crystal	space group	functional	energy of formation [eV/atom]
Pb3BiTe4	Pm-3m	r²SCAN	-0.38
Zr2GeSiTe2	P-4m2	GGA-PBEsol	-0.87
Bi16Ti14RuWO56	C2	r²SCAN	-2.30
ZrRe2	R-3m	r²SCAN	-0.40
InAl3Sb4	P-4m2	r2SCAN+rVV10	-0.22
ScAl3C3	Pnma	SCAN	-0.50
Ag45Bi30As2	P-1	r2SCAN+rVV10	0.03
Ca4ZnSi3	Imm2	r²SCAN	-0.53
LiMg26Se26I	F-43m	HSEsol	-1.38
Zr4O5N2	C2/m	GGA-PBEsol	-2.86
Sc2Hf3Co3Cu2Sn2Sb3	Imm2	r2SCANh	-0.59
Y2C	R-3m	LDA	-0.33
Sc6Ni2Pd5Al16	I4/mmm	r²SCAN	-0.73
Ac6AsS5	P-3m1	r²SCAN	-2.22
Zn8Ge3SiO16	P-4	r²SCAN	-1.86
Be2Ta3N4	P6_3/mmc	r²SCAN	-1.03
Ba3SnP3	P21/c	r2SCAN+rVV10	-1.12
Cs2NaYI6	P2_1/c	r²SCAN	-1.70
CsAl5Sb4Te2	I-4m2	r2SCAN+rVV10	-0.47
TlInF4	Pbcm	r²SCAN	-2.55
Mg3Hf3Ni15Si7	R3m	r²SCAN	-0.61
Fe3RuPd12	P4/mmm	r²SCAN	-0.08
CsTiW3Si8N16	P-6m2	r²SCAN	-1.16
In4Ga4(TeO6)3(AsO4)2	R-3	r2SCAN+rVV10	-1.53
HfAuIn	F-43m	GGA-PBEsol	-0.44
KBaBi2Nb3O12	Cm	r²SCAN	-2.55
NaBaBiWO6	P2_1/m	r²SCAN	-2.27
Zn3BeO4	P-43m	r2SCAN+rVV10	-1.95
K3SrY2Sc6Ni6Bi7Se3	R3m	r2SCAN+rVV10	-0.97
Fe3GaC	R-3m	r²SCAN	0.03
LaMgAgAs2	P3m1	r2SCAN+rVV10	-1.02
K2BaLa2Ti4O13	I4/mmm	r²SCAN	-3.34